Within r²SCAN with HSE06 band edges, a Cu/Si(111) stack is found to have a Schottky barrier to the conduction band of 0.71 eV and a Schottky barrier to the valence band of 0.41 eV. Experiment gives Cu on Si a Schottky barrier for electrons of 0.62 eV (n-type Si, about 0.5 ohm cm, photoemission) and a Schottky barrier for holes of 0.46 eV ((111) face, p-type, substrate heated during deposition, I-V).
rhombohedral Y$_{6}$WO$_{12}$(11-20) covered by hexagonal Nb$_{2}$AlC(0001) was studied in r²SCAN+rVV10 (remark: this method failed a lab check: work of separation), where its work of separation W$_{sep}$ equals 1.48 J/m².
Within r²SCAN+rVV10 with HSE06 band edges, cubic ZnTe(110) on top of tetragonal AgGaS$_{2}$(101) is found to have a valence band step from AgGaS$_{2}$ to ZnTe of 0.64 eV and a conduction band step from AgGaS$_{2}$ to ZnTe of 0.40 eV.
tetragonal ZrSiO$_{4}$(100) covered by cubic PtAl(111) was studied in r²SCAN+rVV10 (remark: this method failed a lab check: work of separation), where its work of separation W$_{sep}$ equals 1.37 J/m².